First-principles data

Formula  Space group  Case  Method  Calculated energy band gap [eV]
tetragonal SnZnAg2S4  I-42m  at 3 GPa  r2SCAN0  2.39
TiPt2S2Se4  P3m1  on the lattice of HfPt2S2Se4  r2SCAN+D3(BJ)  0.17